compound	system	method	average bond length for the stretching mode [Å]
alpha-cristobalite SiO2 (101) surface carrying 4.9 × 10¹⁴ single silanols/cm²	band of the O-H stretch of hydrogen-bonded OH bonded to Si (one mode per cell) at the reacting site before the step Hf-O-H* + Zr(NMe2)4 → Hf-O-Zr(NMe2)3* + HNMe2 (earlier: HfCl4 binds at O-H and loses Cl as HCl, then H2O replaces the grafted group's Cl with OH, releasing HCl (three times)), 1.6 nm² surface cell	DFT (PBEsol)	1.002